[HSE06 on r2SCAN geometries] amorphous multicomponent oxide with In, Ga and Zn cations in a mole ratio of 2:1:2, Zn atom (bonded to 4 O; 2.49 Å from the defect) at interstitial H (charge +1; as a hydroxyl; nearest metals Zn at 2.4 Å, Zn at 2.5 Å, Zn at 2.5 Å, In at 2.6 Å and In at 3.0 Å) (remark: such values missed their lab check; a learned potential made the glass; includes a lasting rearrangement of the glass): quadrupole coupling C_Q of ⁶⁷Zn = -18.7 MHz